First-principles data

Cu2MnS4Si [Pmn21] | SevenNet-l3i5 (machine-learned potential) (remark: without LO-TO splitting) | highest Γ-point phonon frequency: 488 1/cm
ordered In0.5GaAl0.5O3 [R-3] | r2SCAN (remark: without LO-TO splitting) | highest Γ-point phonon frequency: 701 1/cm
fluorite-type Al2Au, +1.2% biaxial strain in the (001) plane | EAM (force field) (remark: without LO-TO splitting) | highest Γ-point phonon frequency: 211 1/cm
F2Xe [I4/mmm] | vdW-DF3-opt1 (remark: without LO-TO splitting) | highest Γ-point phonon frequency: 473 1/cm
Ba2O6SeZn [Fm-3m], -1.2% biaxial strain in the (001) plane | r2SCAN (remark: without LO-TO splitting) | highest Γ-point phonon frequency: 646 1/cm
TeO3 [R-3c] | r2SCAN (remark: without LO-TO splitting) | highest Γ-point phonon frequency: 860 1/cm
IrSnTe4 [C2/m], +4.5% uniaxial strain along [001], other dimensions held | r2SCAN (remark: without LO-TO splitting) | highest Γ-point phonon frequency: 158 1/cm
AlIn3N3Sb [R3m] | r2SCAN (remark: without LO-TO splitting) | highest Γ-point phonon frequency: 614 1/cm